DFT results

When Zr3NbO [Pm-3m, #221] is calculated with DFT (r2SCAN), the formation energy is -1.12 eV/atom.
When InAl2P3 [Cmc21] is calculated with DFT (r2SCAN), the density is 3.28 g/cm³, the energy above competing phases is 3 meV/atom and the cohesive energy is 3.91 eV/atom.
We ran DFT (r2SCAN) on ScInO3 [R3c, #161] and found that its magnetic moment is 0.00 μB/atom.
We ran r2SCAN+rVV10 on the PmCd2F7 (101) surface [I4/m, #87] (remark: perhaps lowered by a distortion) and found that its surface energy is 0.87 J/m2.
When the Ge34Sb5 (001) surface [P-1, #2] is calculated with BEEF-vdW, on RPBE's structures (remark: relaxed again to a volume 9% larger than its try's), the adsorption energy of H by BEEF-vdW is -0.13 eV, the adsorption energy of OH by BEEF-vdW is -0.30 eV and the adsorption energy of H less that of OH by BEEF-vdW is 0.17 eV.
We ran a learned potential, on slabs that it relaxed and DFT didn't on neodymium orthotantalate (NdTaO4) [P21/c, #14] and found that its mean surface energy of the equilibrium shape, from slabs that a learned potential relaxed and DFT didn't is 1.07 J/m², its share of the equilibrium shape on its main form of face, from slabs that a learned potential relaxed and DFT didn't is 52 %, its flatness of the equilibrium shape, from slabs that a learned potential relaxed and DFT didn't is 1.18, its elongation of the equilibrium shape, from slabs that a learned potential relaxed and DFT didn't is 1.47 and its sphericity of the equilibrium shape, from slabs that a learned potential relaxed and DFT didn't is 0.88.
When the Y2ZrN3 (10-12) surface [P63/mmc, #194] is calculated with DFT (r2SCAN), the work function is 2.98 eV.
When Nb6As7 [P-6m2] is calculated with DFT (r2SCAN), the density is 7.61 g/cm³, the energy above competing phases is 68 meV/atom, the cohesive energy is 5.20 eV/atom and the states at Fermi level is 0.38 per eV per atom.
When CaLu2HfSe6 [Cmcm] is calculated with hybrid DFT (HSE06), the calculated least direct gap is 2.40 eV and the calculated band gap with spin-orbit coupling is 1.84 eV.
We ran DFT (r2SCAN) on K2BaSiTe4 [P-421c, #114] and found that its volume is 37.2 Å³/atom.
When HfTa8Al [C2/m, #12] is calculated with DFT (r2SCAN), the bulk modulus is 175 GPa.
When the (01-15) face of magnesium zirconium trioxide (MgZrO3) [R3c, #161] is calculated with DFT (r2SCAN), the surface energy is 1.78 J/m2.
When the (01-15) surface of Mg2Pd4InSn [R-3m] is calculated with DFT (r2SCAN), the surface energy is 1.17 J/m2.
When Ba2Nb2O5N [Cmcm, #63] is calculated with DFT (r2SCAN), the bulk modulus is 140 GPa.
We ran DFT (r2SCAN) on CrRh2Se4 [C2/m, #12] and found that its density is 7.06 g/cm³, its energy above competing phases is 42 meV/atom and its states at Fermi level is 0.24 per eV per atom.
We ran DFT (r2SCAN) on the Zr2AlGeSi2 (113) surface [Amm2, #38] and found that its surface energy is 1.58 J/m2.